Simulation summary

With HSE06 hybrid DFT, we obtain for YbHg$_{2}$P$_{2}$ [P$\bar{3}$m1] a ΔH$_{f}$ of -0.41 eV/atom. Calculations on La$_{3}$TiAl$_{2}$O$_{9}$ [P$\bar{3}$m1] (-3% (11$\bar{2}$0) biaxial strain) with r2SCAN meta-GGA yield a total magnetic moment per atom of 0.06 μB/atom. Calculations on V$_{2}$GaC [P6$_{3}$/mmc] (-2.4% (10$\bar{1}$0) biaxial strain) with HSEsol yield a density of electronic states g(E) within roughly 0.2 eV on either side of the Fermi level of 0.406 states/eV per atom, an elastic strain energy of 19.34 meV per atom and a mean in-plane stress (negative in compression) of -11.88 GPa. Calculations on Co$_{3}$Ga$_{2}$SnGe [C2/c] (FM ordering) with HSE12s yield a computed energy band gap of 0.00 eV. Calculations on C$_{6}$H$_{7}$IO$_{3}$ [P1] with HLE17 (remark: doubtful) yield a hole effective mass m$_{h}$* harmonically averaged over directions of 9.135 m0. Calculations on GaAl$_{4}$As$_{5}$ [I$\bar{4}$m2] (ε_[110] = -1%, uniaxial) with vdW-DF yield a hole effective mass m$_{h}$* harmonically averaged over directions of 0.261 m0. With SevenNet-l3i5 (machine-learned potential), we obtain for TaNiGa [Cmcm] a ΔH$_{f}$ of -0.35 eV/atom. Calculations on trifluorophosphine [P6$_{3}$] with MVS yield a m$_{e}$* of 2.17 m0.